Within DFT-PBEsol, O6 Pb2 Sn1 Ti1 in P4/mmm is found to have a lowest optical phonon frequency at Γ (imaginary shown as negative) of -169.0 cm⁻¹.

Within DFT-PBEsol, Cd1 Mg1 Se1 Te1 in P4/mmm is found to have a lowest optical phonon frequency at Γ (imaginary shown as negative) of -28.98 cm⁻¹.